harmonic transition-state theory on RPBE//rev-vdW-DF2 gives the loss of one I atom from adsorbed CH3CH2I to the Ir(111) surface, leaving C2H5* and I*, at a chlorine precoverage of 7.8 atoms per nm² (A = 1.03 nm²) (remark: the layer rearranges into a higher form than its reference, and a lower one may exist; the barrier may be too high, as the path starts above the reactants' lowest state; the search may have missed a lower arrangement of the layer; a lower path, on which other bonds change too, may exist) a log10 of the backward rate constant in s⁻¹ (300 °C, per site at unit coverages) of -0.5. harmonic transition-state theory on r2SCAN+rVV10//rev-vdW-DF2 gives the reaction Si3H8* → SiH3SiHSiH3* + H* on Co/Si-terminated CoSi(100) precovered with 2.6 acac per nm² (1.56 nm² cell, acac: acetylacetonate) (remark: the same calculation in rev-vdW-DF2 missed its lab check on clean surfaces' barriers; the slab's lower magnetic state isn't used) a log10 of the backward rate constant in s⁻¹ (300 °C, per site at unit coverages) of 11.0 and a log10 of the reaction probability per collision from the gas (300 °C, if the layer doesn't block it) of 0.0. harmonic transition-state theory on RPBE//rev-vdW-DF2 gives SiBr2Cl2* dissociation into SiBr2Cl* + Cl* on ScSi(010) (Sc/Si termination, c < a < b setting) (remark: it probably has a faster way to split; only an estimate, as no saddle converged; a reactant or product has no intact minimum) a log10 of the backward rate constant in s⁻¹ (300 °C, per site at unit coverages) of -16.6. harmonic transition-state theory on rev-vdW-DF2 gives the reaction Al(CH3)2Cl* → Al(CH3)2* + Cl* on Al/Ni-terminated NiAl(110) precovered with 22.4 Ni per nm² (0.94 nm² cell) (remark: this method missed its lab check on clean surfaces' barriers; an adsorbed state may be short-lived; the surface itself rearranges; the layer rearranges into a lower form than its reference; the layer rearranges into a higher form than its reference, and a lower one may exist) a log10 of the backward rate constant in s⁻¹ (300 °C, per site at unit coverages) of 9.5.